First-principles data

| formula | system | theory | remark | ΔE_seg (bulk Cu substitutional reference, negative = exothermic segregation) [eV] |
|---|---|---|---|---|
| Hf segregant at the Σ11 (113)[1-10] STGB in fcc Cu | solute on the most highly compressed Cu site, 0.85 nm² of boundary per solute atom | DFT-r2SCAN | this method missed its lab check | 0.00 |
| Sc at the coincidence interface of Cu(111) with β-Si3N4(0001) | substituting on the most open Cu site, one solute atom per 0.50 nm², matched at 9:1 surface cells, rotated by 0°, Si3N4 strained by -0.3% and -0.3% | DFT-r2SCAN | not checked against measurements; an idealized interface, with no sites tried inside the Si3N4; the solute relaxes over 1 Å off that site | -1.04 |